r2SCAN gives LiGdAg3Ir3(SO4)8 (space group P-1) a bulk modulus B0 of 57 GPa.

r2SCAN gives orthorhombic Cu₃LiSiTe₄ (space group Pnma, orthorhombic) a bulk modulus B0 of 50 GPa.

r2SCAN predicts that tetragonal B₂Ru₅Ti₂W (space group P4/mbm, tetragonal) has a bulk modulus B0 of 288 GPa.

r2SCAN predicts that monoclinic SZr (space group C2/m, monoclinic) has a bulk modulus B0 of 109 GPa.